Simulation summary

[HSE06 on r2SCAN+rVV10 geometries] wurtzite AlN with Sc on 8.33% of the cation sites, stress-free, one quasi-random Al44Sc4N48 cell, uniform polarization reversal through the layered hexagonal structure: computed band gap (at the transition state) = 4.17 eV
[HSE06 on r2SCAN+rVV10 geometries] rutile TiO2 with 2 La for Ti and 2 F for O in 8 formula units, lowest arrangement found, stress-free, space group P1 (remark: not checked against measurements; the rutile cell is partly reconstructed): computed band gap = 4.33 eV
[HSE06 on r2SCAN+rVV10 geometries] polar orthorhombic (Pca21) Hf0.5Zr0.5O2 with Gd on 6.25% of the cation sites, Ti on 3.12% of the cation sites and compensating vacancies on 1.56% of the O sites, stress-free, one quasi-random Zr15Hf14Gd2TiO63 cell, uniform polarization reversal with oxygen crossing the cation planes, through Pbcm (remark: 4f levels left out): computed band gap (at the transition state) = 4.51 eV
[HSE06 on r2SCAN+rVV10 geometries] ZrO2 (polar orthorhombic, Pca2_1) co-doped with Gd on 3.12% and Sc on 3.12% of cation sites, with charge-compensating vacancies on 1.56% of the O sublattice, cell and ions relaxed to zero stress, single Zr30GdScO63 SQS cell (remark: not checked against measurements; 4f levels left out): computed band gap (counting any defect levels) = 4.94 eV
[DFT (LDA)] tetragonal (P42/nmc) HfO2 with Al on 6.25% of the cation sites, compensating vacancies on 1.56% of the O sites and uncompensated vacancies on 1.56% of the O sites, stress-free, one quasi-random Hf30Al2O62 cell (remark: not checked against measurements; the tetragonal cell is distorted, and is tetragonal only on average): computed band gap (counting any defect levels) = 1.43 eV
[HSE06 on r2SCAN+rVV10 geometries] La-substituted polar orthorhombic Hf0.5Zr0.5O2 with La on 6.25% of cation sites and 1.56% of the O sites vacant to compensate it, (001) film, in-plane biaxial strain +1%, a single quasi-random Hf15Zr15La2O63 configuration, best (lowest) unconstrained path found for reversing P in 32 f.u.: computed band gap (at the transition state) = 5.05 eV
[HSE06 on r2SCAN+rVV10 geometries] Ti-alloyed polar Pca2₁ Hf0.5Zr0.5O2 with Ti on 6.25% of cation sites, film orientation (001), biaxial strain 0%, one Hf15Zr15Ti2O64 SQS, switching path: uniform, via tetragonal: computed band gap (at the transition state) = 4.92 eV
[DFT (r2SCAN)] Mg-Ti co-doped wurtzite GaN with 16.7% Mg and 16.7% Ti on the cation sites, (0001) film, in-plane biaxial strain 0%, a single quasi-random Ga32Mg8Ti8N48 configuration (remark: the same calculation in HSE06 missed its lab check): computed band gap (counting any defect levels) = 1.86 eV
[HSE06 on r2SCAN+rVV10 geometries] Al-substituted m-phase HfO2 (P21/c) with an Al cation fraction of 6.25% and a compensating O-vacancy fraction of 1.56%, film constrained in plane to the (111) net of the polar phase, biaxially strained by +3%, own lowest-energy orientation, alloy modeled by one Hf30Al2O63 SQS (remark: not checked against measurements): computed band gap (counting any defect levels) = 5.65 eV
[HSE06 on r2SCAN+rVV10 geometries] Mg-substituted polar orthorhombic ZrO2 with Mg on 3.12% of cation sites and 1.56% of the O sites vacant to compensate it, (001) film, in-plane biaxial strain +2%, a single quasi-random Zr31MgO63 configuration, best (lowest) unconstrained path found for reversing P in 32 f.u.: computed band gap (at the transition state) = 5.18 eV
[DD-PBE0 on r2SCAN+rVV10 geometries] rutile-type TiO2 with 1 substitutional Mg on the Ti sublattice and 1 vacancy on the O sublattice per 8-formula-unit cell, (001) epilayer, 0% biaxial strain, most stable atomic arrangement identified, sp. gr. Cm (remark: not checked against measurements): computed band gap = 3.65 eV
[DFT (r2SCAN)] noncentrosymmetric orthorhombic Pca2₁ polymorph of Hf0.5Zr0.5O2, (001) film, in-plane biaxial strain +2%, a single quasi-random Hf16Zr16O64 configuration (remark: not checked against measurements): computed band gap = 4.59 eV